First-principles data

At the r2SCAN+rVV10 with HSE06 band edges level, Ru(0001) deposited on Al2O3(100) (β-gallia type) shows an n-SBH of 2.67 eV.